- Hf2TiGeO8 [Cm]: r²SCAN shortest O–neighbor distance in the first coordination shell 1.744 Å, longest O–X distance (X = first-shell neighbor) 2.260 Å
- BaPbSn2O6 [Pmm2]: PBE+D3(BJ) atomic volume 14.5 Å³/atom
- 1T-hafnium(IV) selenide, under biaxial strain of -4.5% in the (0001) plane, other dimensions fixed: rev-vdW-DF2 (remark: without LO-TO splitting) top zone-centre optical mode 236 cm^-1
- Hf2ZrS6 [P-3m1]: MACE-MPA-0+D3(BJ) (machine-learned potential) atomic volume 21.7 Å³/atom
- Tl3BiF6 [Fm-3m]: GGA-PBE ρ_calc 6.585 g cm⁻³, mean distance to the closest neighbouring atom 2.546 Å, unit-cell edge length a 9.811 Å, average of the 6 shortest interatomic distances from the Bi site 2.267 Å
- Co3NiSi8 [Cmmm], uniaxial strain ε = +3% along [100]: GGA-PBE atomic volume 13.1 Å³/atom
- ordered Hf0.5Zr0.5N [C2/m]: MACE-MPA-0 (machine-learned potential) (remark: without LO-TO splitting) top zone-centre optical mode 477 cm^-1
- ordered Mg0.5Zn0.5O [Pmc2_1], keeping the CdZnO2 lattice: GGA-PBEsol Hill shear modulus 47.81 GPa, Hill Young's modulus EH 114.4 GPa, VRH Poisson's ratio 0.197, longitudinal wave speed cL in a polycrystal 5.902 km/s, transverse acoustic velocity vT in polycrystalline form 3.627 km/s